With PET-OMat-S (machine-learned potential), we obtain for V2Pd [P4/nmm] a modulus of rigidity (Hill average) of 44.54 GPa, a Hill-averaged Young's modulus of 123.1 GPa, an elastic constant C11 of 225.1 GPa, an elastic constant C12 of 151.7 GPa, an elastic constant C13 of 148.7 GPa and an elastic constant C33 of 211.9 GPa.

With BLYP+D3, we obtain for a Rb atom occupying a Ba lattice site in BaZnP2O7 (barium zinc diphosphate) [P-1] (1/4 substitution) (remark: doubtful: it includes the strain energy of another functional's geometry) a substitutional energy of 5.01 eV.